First-principles data

DFT (r2SCAN) gives tetragonal YbRu2P2 in I4/mmm an interband ε2 at 3 eV of 13 and an interband ε2 at 5 eV of 8.6.
DFT (r2SCAN) predicts that monoclinic YCuC in C2/m has an interband ε2 at 3 eV of 9.7 and an interband ε2 at 5 eV of 6.4.
DFT (r2SCAN) predicts that monoclinic RuRhPt2 in Cm has an interband ε2 at 0.5 eV of 219, an interband ε2 at 0.75 eV of 181, an interband ε2 at 1 eV of 121, an interband ε2 at 1.25 eV of 70, an interband ε2 at 1.5 eV of 47 and an interband ε2 at 2 eV of 29.
DFT (r2SCAN) gives orthorhombic Ti3GeC in Pnma an interband ε2 at 3 eV of 14 and an interband ε2 at 5 eV of 11.
r²SCAN+rVV10 gives monoclinic SnIrTe4 in C2/m an interband ε2 at 3 eV of 14 and an interband ε2 at 5 eV of 8.3.
DFT (r2SCAN) predicts that monoclinic BaAu9Zn3 in C2/m has an interband ε2 at 3 eV of 6.1 and an interband ε2 at 5 eV of 5.1.
r²SCAN+rVV10 gives monoclinic Co3IrTe8 in C2/m an interband ε2 at 3 eV of 9.7 and an interband ε2 at 5 eV of 7.3.
DFT (r2SCAN) gives pyrochlore bismuth iridate an interband ε2 at 0.5 eV of 12, an interband ε2 at 0.75 eV of 11, an interband ε2 at 1 eV of 7.1, an interband ε2 at 1.25 eV of 5.3, an interband ε2 at 1.5 eV of 5.6 and an interband ε2 at 2 eV of 1.4.